{"formula": "hydrogenated amorphous silicon nitride (SiN:H) with 20% H (modelled as Si44N62H26)", "case": "reaction Si-H + HBr → Si-Br + H2 of one molecule with one Si-H bond, at one 1.48 Å bond picked for a low transition state, with the attacked Si bonded to H at 1.48, N at 1.74, N at 1.75 and N at 1.78 Å, and the leaving H to 1 Si, at the transition state", "xc": "r2SCAN+rVV10", "remark": "the glass is a bond-switching model", "Bader charge of the attacked Si [e]": 2.94, "Bader charge of the leaving H [e]": -0.04, "Bader charge of the molecule's Br [e]": -0.65, "Bader charge of the transferred H [e]": -0.06}
{"formula": "trigonal Pt2Al3", "sg": "P-3m1, #164", "xc": "RPBE + defect scattering theory", "remark": "not checked against measurements", "residual resistivity per at.% of excess Al (dilute limit, with interstitial Al as the compensating defect) [μΩ cm]": 11.8, "residual resistivity per at.% of excess Al (dilute limit, with Al on Pt's site as the compensating defect) [μΩ cm]": 8.84}
{"formula": "gas-phase dissociative ionization e⁻ + Se(OH)(OEt) → Se(OH) + OEt⁺ (rearranged) + 2 e⁻", "xc": "CCSD(T)//ωB97X-D3(BJ)", "remark": "not checked against measurements", "thermochemical threshold energy at 0 K [eV]": 8.83}
{"formula": "NH2 on a clean germanium (100) surface, p(2×2) reconstruction with asymmetric (buckled) dimers", "case": "molecular adsorption, coverage 0.78 nm⁻²", "xc": "ωB97M-V//r2SCAN+rVV10", "remark": "the same calculation in r2SCAN+rVV10 missed its lab check", "adsorption energy (negative if bound) [eV]": -2.86}
{"formula": "amorphous InGaZnO4 surface bearing 6.9 OH groups per nm²", "case": "reaction HfCl4 → HfCl4* (between the inhibitors) at a full inhibitor layer of (dimethylamino)trimethylsilane (bound by SiMe3(NMe2) + H* → SiC3H9* + C2H7N; 3.4 per nm²), less one molecule per cell,, 10 Pa gas pressure, 1.16 nm² cell", "xc": "transition-state theory on optB88-vdW//r2SCAN+rVV10", "remark": "not checked against measurements; from a constrained structure, not a true saddle; one patch of a glass that a learned potential made; the slab has a lower form; the top may be a constrained point on the way into the layer; with estimated vibrations", "log10 of the rate constant of the reaction from the adsorbed state in s⁻¹ (250 °C)": 8.5}
{"formula": "m-Hf0.5Zr0.5O2 (001) slab in vacuum (P21/c, 6 cation layers)", "case": "alternating Hf and Zr planes, 1 H2O adsorbed per 27 Å² cell on each surface", "xc": "PBEsol on r2SCAN+rVV10 geometries", "remark": "not checked against measurements", "energy relative to the bulk monoclinic (P21/c) phase and free H2O at 0 K [meV per cation]": 110.6, "energy of the crystal that it was cut from relative to the bulk monoclinic (P21/c) phase [meV per cation]": 0.1}
{"formula": "the gas-phase ion-pair formation e⁻ + BMe2(OMe) → BMe(OMe)⁺ + CH3⁻ + e⁻", "xc": "B2GP-PLYP-D3(BJ)//ωB97X-D3(BJ)", "remark": "not checked against measurements", "thermochemical threshold energy at 0 K [eV]": 9.95}
{"formula": "dried amorphous SiO2, with strained, exposed Si and 1.4 free OH per nm²", "case": "reaction MoO2Cl2 → MoO2Cl2* (in which the surface's O-Si bond parts) at a full inhibitor layer of butanethiol (bound by BuSH → C4H9S* + H*; 0.7 per nm²), 1.45 nm² cell", "xc": "r2SCAN+rVV10", "remark": "an unconfirmed saddle; one patch of a glass that a learned potential made; the slab has a lower form", "reacting O-Si distance at the transition state (shorter of two) [Å]": 1.76, "reacting O-Si distance at the transition state (longer of two) [Å]": 2.22, "reacting Mo-O distance at the transition state [Å]": 2.30}
{"formula": "amorphous InGaZnO_x (In/Ga/Zn molar ratio 5/1/3)", "case": "O atom (bonded to 2 In and 1 Ga; 3.28 Å from the defect) at an O vacancy (charge 0; the missing O was bonded to 3 In and 1 Zn; nearest metals In at 1.7 Å, In at 1.9 Å, Zn at 2.2 Å, In at 2.7 Å and In at 3.5 Å)", "xc": "r²SCAN", "remark": "such values missed their lab check; a learned potential made the glass", "quadrupole coupling C_Q of ¹⁷O [MHz]": 5.06, "field-gradient asymmetry η": 0.35}
{"formula": "monoclinic zirconium oxide", "sg": "P21/c, #14", "case": "Si incorporated on the Zr sublattice (SiZr), net spin moment: 1 μB for charge -1, 0 μB for charge -2", "xc": "r²SCAN", "remark": "a lower electronic state was found; one charge would lose its carrier to a band; the host also self-traps holes; from an extrapolated curve; such barriers missed their lab check, and real ones can be far lower", "classical capture barrier from the configuration-coordinate curves (hole capture at charge -2) [eV]": 2.23}
{"formula": "gas-phase dissociative electron attachment e⁻ + GaMe(NHtBu) → Ga(NHtBu) + CH3⁻", "xc": "B2GP-PLYP-D3(BJ)//ωB97X-D3(BJ)", "remark": "not checked against measurements", "thermochemical threshold energy at 0 K [eV]": 1.13}
{"formula": "supported Ti_6 cluster on bare GaN(10-10)", "case": "unreacted on the surface", "xc": "HSE06+D3(BJ)//r2SCAN+rVV10", "remark": "the same calculation in r2SCAN+rVV10 missed its lab check; a larger cell may hold a lower, longer shape; rests on an intact structure that is metastable against reacting with the surface", "energy of the heaped or upright form less the flat-lying form [eV]": -0.47}
{"formula": "m-HfO2 (-111) slab in vacuum (P21/c, 6 cation layers)", "case": "clean film with 2 Al on the Hf sublattice and 1 O vacancy per cell (A = 44 Å²), Al in the second-outermost cation layer", "xc": "one-shot HSE06 on r2SCAN+rVV10 orbitals and geometries", "remark": "not checked against measurements", "solution energy (taking up corundum and giving off monoclinic HfO2) [eV per Al]": 1.162}
{"formula": "bare Ru(0001) surface", "case": "reaction HfCl4 → HfCl3* + Cl* at a full inhibitor layer of 3-hexyne (bound by hexyne → C6H9* + ½ H2; 3.2 per nm²), less one molecule per cell,, 10 Pa gas pressure, 1.57 nm² cell", "xc": "transition-state theory on optB88-vdW//r2SCAN+rVV10", "remark": "not checked against measurements; from a constrained structure, not a true saddle; the product can fall back, so it assumes a further step that takes 1 s; the top may be a constrained point on the way into the layer; with estimated vibrations", "log10 of the net rate per site in s⁻¹, ignoring competing reactions (150 °C)": -2.4, "log10 of the net rate per site in s⁻¹, ignoring competing reactions (250 °C)": -4.5, "log10 of the net rate per site in s⁻¹, ignoring competing reactions (350 °C)": -5.8}
{"formula": "AlFI3(ads) → AlFI2(ads) + I(ads) on IrAl(110) with mixed Al/Ir termination", "xc": "harmonic transition-state theory on optB88-vdW//rev-vdW-DF2", "remark": "the same calculation in rev-vdW-DF2 missed its lab check on barriers; a bond is so stretched that an adsorbate may be little more than its pieces; the saddle has no imaginary mode on a rigid slab; the barrier may be too low, as DFT didn't follow the whole path", "log10 of the forward rate constant in s⁻¹ (200 °C)": 12.0, "log10 of the forward rate constant in s⁻¹ (300 °C)": 12.1, "log10 of the forward rate constant in s⁻¹ (400 °C)": 12.1}
{"formula": "cubic titanium monocarbide", "sg": "Fm-3m, #225", "case": "Pt diffusion via vacancies, C sublattice, paired with V_C, rich limits at the elemental references or the onset of spontaneous vacancy formation, other compounds not considered", "xc": "RPBE on r2SCAN geometries", "remark": "the same calculation in r2SCAN missed its lab check; diffusion in real samples may be far faster", "activation energy of diffusion with equilibrium vacancies (Ti-rich) [eV]": 2.27, "activation energy of diffusion with equilibrium vacancies (C-rich) [eV]": 2.77}